Calculated properties

surface Si vacancy on Si-terminated PdSi(001) (MnP structure), non-reconstructed surface, lowest-γ termination by r²SCAN (remark: not checked against measurements; its lowest form is 2 × Si vacancy plus Si adatom; a lower path may exist; a lower form of the defect may exist; may depend on the cell's size; may not be converged with the cell's size; this ideal face wouldn't be stable in equilibrium) -> Vineyard hopping prefactor ν, [010] direction 74 THz, imaginary frequency of the transition state for diffusion along [010] (absolute value) 3.6 THz